| Formula | Space group | Case | Functional | Result | observed |
|---|---|---|---|---|---|
| BaMg2(PO4)2 | P21/c | no spin | r2SCAN0 | calculated least direct gap 7.87 eV; density 3.39 g/cm³ | - |
| Mg<sub>3</sub>WN<sub>4</sub> | Pmn2<sub>1</sub> | - | hybrid DFT (HSE06) | calculated least direct gap 5.00 eV | - |
| HfGe<sub>2</sub>O<sub>6</sub> | C2/c | - | hybrid DFT (HSE06) | calculated least direct gap 6.04 eV | - |
| GeSb<sub>4</sub>S<sub>7</sub> | P-3m1 | - | HSE06+D3 | calculated least direct gap 0.61 eV; calculated band gap with spin-orbit coupling 0.51 eV; density 4.86 g/cm³; energy above competing phases 94 meV/atom | - |
| YAuTe<sub>2</sub> | P-42<sub>1</sub>m | - | DFT (r2SCAN) | calculated least direct gap 0.50 eV | - |
| PtSe | P4<sub>2</sub>/mmc | - | hybrid DFT (HSE06) | calculated least direct gap 1.28 eV | - |
| thenardite (Na2SO4) | Fddd | - | hybrid DFT (HSE06) | calculated least direct gap 7.14 eV | - |
| lanthanum heptatantalate | P-6c2 | - | hybrid DFT (HSE06) | calculated least direct gap 4.72 eV; calculated band gap with spin-orbit coupling 4.59 eV | - |
| Sb16Se21S3 | P-1 | - | HSE06+D3 | calculated least direct gap 1.42 eV; calculated band gap with spin-orbit coupling 1.31 eV; density 6.07 g/cm³; energy above competing phases 1 meV/atom | - |
| AgAl<sub>5</sub>Se<sub>8</sub> | F-43m | - | hybrid DFT (HSE06) | calculated least direct gap 1.40 eV | - |
| Sr3Al2O6 | R-3c | - | hybrid DFT (HSE06) | calculated least direct gap 5.04 eV | Sr3Al2O6 (Pa-3): band gap = 6.3 eV |
| CuAl<sub>3</sub>As<sub>2</sub>Se<sub>2</sub> | P-4m2 | - | hybrid DFT (HSE06) | calculated least direct gap 2.02 eV | - |